DFT results

Formula; Theory; Remark; Ta-C distance in the transition state (breaking bond) [Å]; C-H distance in the transition state (forming bond) [Å]; Magnitude of the transition state's imaginary frequency (rigid slab) [cm-1]; Net Bader charge on the adsorbate in the transition state [e]; Zero-point correction to the forward barrier [eV]
the reaction TaCp2* + H* → Ta(Cp)* + CpH* on N-terminated ε-TaN(10-11); rev-vdW-DF2; the barrier may be far too high, as the path may not begin at the reactant's lowest pose; 2.46; 1.54; 937; -0.42; -0.19